Simulation summary

We ran HISS on chlorine substituting for oxygen in amorphous InGaZnO₄ with a low density of 5.24 g/cm³ (O site with d(O–Ga) = 1.82 Å, d(O–Zn) = 1.90 Å, d(O–In) = 2.11 Å in the defect-free cell) (remark: a learned potential made the glass; not checked against measurements; one site in one model) and found that its reaction energy of filling the O vacancy (negative if favourable) (from ½Cl2, charge 0 when empty and +1 when filled, Fermi level at the conduction band minimum) is -1.60 eV and its reaction energy of filling the O vacancy (negative if favourable) (from ½Cl2, charge +2 when empty and +1 when filled, Fermi level at the conduction band minimum) is -3.13 eV.
We ran ωB97M-V/SMD//B3LYP-D4 on the NH₃-assisted In-As hydrolysis step in aqueous etching of InAs (modeled by the In(OH)₂(H₂O)-AsH₂ cluster) (explicit solvation by 3 further H2O, 1 mol dm⁻³ etchant, mechanism in which the metal first coordinates the new ligand) (remark: this method missed its lab check; in ωB97M-V/SMD it lies below a neighboring minimum, so is no barrier from that side; includes the metal's uptake of water; the metal may hold too few waters) and found that its Gibbs energy of the fourth transition state relative to the separated reactants (In-As breaks, 25 °C) is 41.5 kJ/mol.
When one tungsten atom on an unsupported 1H-TaS₂ monolayer with a pair of sulfur vacancies stacked directly above one another in the two faces is calculated with RPBE on rev-vdW-DF2 geometries (remark: the same calculation in r2SCAN+rVV10 missed its lab check), the binding energy (at its deepest site, against the free atom, positive if bound) is 5.85 eV, the energy relative to the free atom (at the transition state for passing through) is -3.34 eV, the energy relative to an adatom on the pristine sheet (at its deepest site) is -0.81 eV and the energy relative to an adatom on the pristine sheet (at the transition state for passing through) is 1.71 eV.
When the reaction O-H* + B2H6 → O-B2H5* + H2 on a-Al₂O₃ (7.2 OH/nm²) (cell footprint 1.11 nm²) is calculated with HSE06-D3(BJ)//r²SCAN+rVV10 (remark: not checked against measurements; one patch of a glass that a learned potential made; other bonds change too; the slab has a lower form), the reaction energy (from the separated reactants to the adsorbed products) is -0.71 eV, the reaction energy (from the separated reactants to the separated products) is -0.59 eV and the desorption energy of the gaseous product is 0.12 eV.
When the gas-phase reaction CH3CH(CH3)CH2CH(CH3)CH3 → CH3CH(CH2)CH3 + CH3CHCH3 is calculated with a collision-limit estimate on ωB97M-V//PBE0-D3(BJ) with Lindemann falloff (remark: not checked against measurements), the log10 of an upper bound on the rate constant in s⁻¹ (300 °C, in 100 Pa of N2) is -11.6.
When the reaction O-H* + Hf(NMe2)4 → O-Hf(NMe2)3* + HNMe2 (Hf(NMe2)4 = tetrakis(dimethylamido)hafnium) at a full inhibitor layer of butanethiol (bound by BuSH + OH* → C4H9S* + H2O; 2.7 per nm²) on amorphous TiO2 with 4.1 OH per nm² (1.46 nm² cell) is calculated with optB88-vdW//r²SCAN+rVV10 (remark: not checked against measurements; a surface atom is drawn up, over an unknown barrier; one patch of a glass that a learned potential made), the reaction energy (from the separated reactants to the adsorbed products) is -2.15 eV and the reaction energy (from the separated reactants to the separated products) is -1.22 eV.
When hydroxylated monoclinic HfO2(001), with 7.6 bridging OH per nm², after replacing 3.8 OH per nm² by F (1.05 nm² cell) is calculated with RPBE//r²SCAN+rVV10, the shift of the vacuum level from the unmodified surface (against the potential deep in the slab) is 0.75 eV.
When a vdW heterobilayer (top layer HfS₂, bottom layer GaS, parallel orientation, AbbA CaB stacking) (stacking sequence read from the bottom up, capital letters denote anions, lattice-matched by strain) is calculated with optB86b-vdW (remark: not checked against measurements), the electrostatic potential step (vacuum above minus below) is 33.7 mV, the interlayer shear mode of rigid layers is 13.0 cm-1 and the interlayer breathing mode of rigid layers is 30.4 cm-1.
When the reaction Si-O + NH3 → Si-NH2 + H-O of one molecule with one Si-O bond in Si₂N₂O with an amorphous structure (attack at Si bearing 2 O and 2 N, leaving O attached to 2 Si with a bond angle of 89°, at one 1.67 Å bond selected for a low-energy product) is calculated with r²SCAN on r²SCAN+rVV10 geometries (remark: barely checked against measurements; a learned potential made the glass; probably about 0.2 eV too low, to judge by coupled cluster on molecules; a higher saddle may lie on the way), the transition-state energy (relative to the free gas and the empty glass) is 2.75 eV and the activation barrier (from the molecule's lowest state beside the bond) is 1.92 eV.
We ran PBE0-D3(BJ)/SMD//B3LYP-D4 on the aqueous oxidation of the Ge-Si bond of GeH2(SiH3)-SiH3 (a cluster model of SiGe) by Cl2 (3 further explicit waters, etchant at 1 mol/L, one-step oxidation) (remark: this method missed its lab check; the change with temperature is unreliable; ωB97M-V's barriers for Ge and SiGe are far above those from measured etch rates) and found that its log10 of the Eyring rate per bond in s⁻¹ (80 °C, 1 mol/L of etchant) is -0.4.
When an ordered monolayer of the thiol C18H38S (R-SH → RS* + ½ H2, R = octadecyl) on clean (100) facet of TiN (grafting density 4.48 molecules/nm², 2 per simulation cell) is calculated with rev-vdW-DF2 (remark: this kind of calculation missed its lab check; such changes were mostly too negative), the change in work function on coating is 0.87 eV.
When an O atom (neighbours Zn at 2.00 Å (which has 4 O), Zn at 2.03 Å (4 O), In at 2.08 Å (4 O), In at 2.20 Å (5 O); 2.93 Å from the defect) at an O vacancy (charge 0; the missing O was bonded to 2 In and 2 Zn; nearest metals Zn at 1.8 Å, In at 1.9 Å, Zn at 2.2 Å, In at 2.5 Å and In at 2.9 Å) in In-Ga-Zn oxide (amorphous, 2:1:2 metal atomic ratio) (broadening width 1 eV, energies corrected to reproduce the experimental peak in ZnO) is calculated with LAK with a full core hole on r²SCAN geometries (remark: not checked against measurements; a learned potential made the glass; it may ionize in a larger cell), the peak cross-section of the O K-edge absorption (1st of 5 peaks) is 1.07 Mb, the peak cross-section of the O K-edge absorption (2nd of 5 peaks) is 0.89 Mb, the peak cross-section of the O K-edge absorption (3rd of 5 peaks) is 0.45 Mb, the peak cross-section of the O K-edge absorption (4th of 5 peaks) is 0.47 Mb and the peak cross-section of the O K-edge absorption (5th of 5 peaks) is 0.47 Mb.